Simulation summary

YScTa₂Ir₄SbP₃ [Pm, no. 6] was studied in HSE03 (remark: doubtful: it includes the strain energy of another functional's geometry), where its enthalpy of mixing ΔH_mix from the Pm end members YScTa₂Ir₄Sb₄ and YScTa₂Ir₄P₄ equals 24.38 meV per atom. YScTa₂Ir₄Sb₂P₂ [Pm, no. 6] was studied in HSE06, where its enthalpy of mixing ΔH_mix from the Pm end members YScTa₂Ir₄Sb₄ and YScTa₂Ir₄P₄ equals 41.01 meV per atom.